First-principles data

C4IrY3 (space group Immm, No. 71) was studied in r2SCAN meta-GGA, where its formation energy equals -0.46 eV/atom. Within r2SCAN+U+rVV10, Br3KV (space group P6_3/mmc, No. 194) is found to have a formation energy of -1.51 eV/atom. Mg3Pt4Zr (space group Pmma, No. 51) was studied in r2SCAN meta-GGA, where its formation energy equals -0.98 eV/atom. Ge3Mg3Pt2 (space group Cmcm, No. 63) was studied in r2SCAN meta-GGA, where its formation energy equals -0.55 eV/atom. K3Na3ZnF8 (space group R-3m) was studied in r2SCAN meta-GGA, where its formation energy equals -2.87 eV/atom. GaHf4Se8 (space group R-3m, No. 166) was studied in r2SCAN+rVV10, where its formation energy equals -1.36 eV/atom. Within r2SCAN+rVV10, BaMg2MnSe4 (space group Cmcm, No. 63) is found to have a formation energy of -1.50 eV/atom. Within r2SCAN+rVV10, C15H12ClN3O5 (space group P2_1, No. 4) is found to have a formation energy of -0.20 eV/atom. Within r2SCAN meta-GGA, Cu6NiPt12 (space group R-3, No. 148) is found to have a formation energy of -0.12 eV/atom. Within r2SCAN meta-GGA, BaCaO6Zr2 (space group Imm2, No. 44) is found to have a formation energy of -3.55 eV/atom. Within r2SCAN meta-GGA, FeB2 (space group Pnma) is found to have a formation energy of -0.14 eV/atom. La2N4SrTh (space group Fmm2, No. 42) was studied in r2SCAN meta-GGA, where its formation energy equals -1.51 eV/atom. Within r2SCAN+rVV10, Cl6CuPdTl (space group C2, No. 5) is found to have a formation energy of -0.80 eV/atom. Sn2VCl6 (space group P21/c) was studied in r2SCAN+U+rVV10, where its formation energy equals -1.30 eV/atom. Ba2O10TeV2 (space group Pbca, No. 61) was studied in r2SCAN meta-GGA, where its formation energy equals -2.53 eV/atom. Within r2SCAN meta-GGA, AgCa2Ga (space group Amm2, No. 38) is found to have a formation energy of -0.38 eV/atom. MnO4Pu (space group Cmmm, No. 65) was studied in r2SCAN+U, where its formation energy equals -2.60 eV/atom. NbW2Mo (space group F-43m) was studied in r2SCAN meta-GGA, where its formation energy equals -0.08 eV/atom. N2TiZr2 (space group C2/m, No. 12) was studied in r2SCAN meta-GGA, where its formation energy equals -1.64 eV/atom. LaNi4Pt (space group Cmmm, No. 65) was studied in r2SCAN meta-GGA, where its formation energy equals -0.45 eV/atom. Br2Ca3Cl6Mg (space group C2/m, No. 12) was studied in r2SCAN+rVV10, where its formation energy equals -2.50 eV/atom. C3Cr2P3Ta4 (space group C2/c, No. 15) was studied in r2SCAN meta-GGA, where its formation energy equals -0.63 eV/atom. AcBeCeN3 (space group P2_1/m, No. 11) was studied in r2SCAN meta-GGA, where its formation energy equals -1.39 eV/atom. Cl6Cs3Sn (space group P2_1/c, No. 14) was studied in r2SCAN+rVV10, where its formation energy equals -1.88 eV/atom. YCu2Cl6 (space group P-1) was studied in r2SCAN+U+rVV10, where its formation energy equals -1.51 eV/atom. Within r2SCAN+rVV10, NaRhCl4 (space group C2/c) is found to have a formation energy of -1.29 eV/atom. Within r2SCAN meta-GGA, F6InTlZn (space group Imma, No. 74) is found to have a formation energy of -2.54 eV/atom. Within r2SCAN+rVV10, CuTe4TlY2 (space group Cmcm, No. 63) is found to have a formation energy of -1.15 eV/atom. NH4NiMoSe4 (space group P1) was studied in r2SCAN+rVV10, where its formation energy equals -0.39 eV/atom. Ca4Se5Y (space group I4/mmm, No. 139) was studied in r2SCAN+rVV10, where its formation energy equals -2.27 eV/atom. Within r2SCAN meta-GGA, Ba8PdAu2Zn (space group P2/m) is found to have a formation energy of -0.40 eV/atom. Within r2SCAN meta-GGA, CoInSn (space group F-43m, No. 216) is found to have a formation energy of 0.08 eV/atom.